Computed values

Calculations on Ta2WSnSe8 in P3m1 with HSE06 (remark: doubtful: it includes the strain energy of another functional's geometry) yield an E_f of -0.58 eV per atom.
Calculations on ordered Mg0.75Cd0.25B2 in P6/mmm with HSE06 yield an E_f of 0.04 eV per atom.
With PET-MAD-S 1.6+D3(BJ) (machine-learned potential), we obtain for Zn4Se3SF4 in P1 an E_f of -1.48 eV per atom.
With SevenNet-l3i5 (machine-learned potential), we obtain for magnesium orthogermanate in P-3m1 an E_f of -2.29 eV per atom.
Calculations on AgHg2GaSe4 in I-42m with vdW-DF-cx (remark: doubtful: it includes the strain energy of another functional's geometry) yield an E_f of -0.32 eV per atom.
With MS-PBEl, we obtain for RbCrS2 in R3m an E_f of -0.98 eV per atom.
With rVV10, we obtain for SnZnO2 in P6_3mc an E_f of -1.28 eV per atom.
With PET-OMAD-S (machine-learned potential), we obtain for Au2GeSb in R-3m (remark: doubtful: it relaxed to a cell whose proportions differ from the given one's by over 8%) an E_f of 0.03 eV per atom.
Calculations on Pb6S3SeTe2 in C2/m with r²SCAN yield an E_f of -0.61 eV per atom.
Calculations on BaCd3Te4 in P4/mmm with r2SCAN+D4 yield an E_f of -0.70 eV per atom.
Calculations on Hf3Se4Te2 in P3m1 with r2SCAN+rVV10 (remark: doubtful: it includes the strain energy of another functional's geometry) yield an E_f of -1.35 eV per atom.
Calculations on KSr2Nb3O10 in P4/mmm with r2SCAN+D3(BJ)-ATM yield an E_f of -3.07 eV per atom.